Computed values

- dried amorphous SiO2 surface with strained, exposed Si and a free OH density of 1.4 nm⁻², C atom (bonded to 3 H and C; one of 3 alike) of intact adsorbed NEt3, areal coverage of 0.69 per square nanometer: HSE06 ΔSCF on r²SCAN+rVV10 geometries (remark: not checked against measurements; one small patch, and a learned potential made the glass; the surface is metastable, as it has a lower form) core-level C 1s binding-energy shift (relative to C bonded to 3 H and C in gaseous NEt3) 0.47 eV